Simulation summary

compound  symmetry  case  functional  remark  result
reaction of adsorbed NH3 with adsorbed F to form adsorbed NH2 and adsorbed HF on the Si-terminated (110) facet of Mo5Si3  -  -  harmonic transition-state theory on RPBE//rev-vdW-DF2  -  log10 of the backward rate constant in s⁻¹ (300 °C, per site at unit coverages) 5.5
trigonal tantalum hemicarbide (Ta2C)  #164  Ge_{C}  PBEsol on r2SCAN geometries  not checked against measurements  solution energy (against bulk Ge and diamond) 4.87 eV